[SevenNet-0 (machine-learned potential)] ordered Ge1.5Sn1.5N4 (Cc, No. 9): frequency of the lowest Γ-point optical mode (negative values denote imaginary frequencies) = 66.17 cm-1
[DFT-r2SCAN] D019 Ti3Ga (P6_3/mmc, No. 194), +1.5% biaxial strain in the (0001) plane, other dimensions held: strain energy = 6.489 meV/atom, mean in-plane normal stress in the tension-positive convention = 4.153 GPa
[DFT-PBEsol] VCoSi (Amm2), +1.5% biaxial strain in the (001) plane: electronic density of states near the Fermi level (within about 0.4 eV) = 1.004 states/eV per atom, strain energy = 7.201 meV/atom, mean in-plane normal stress in the tension-positive convention = 6.571 GPa
[DFT-PBE] β′-AuZn, at 10 GPa: electronic density of states near the Fermi level (within about 0.2 eV) = 0.224 states/eV per atom, average electron speed at the Fermi level = 15.40 10⁵ m/s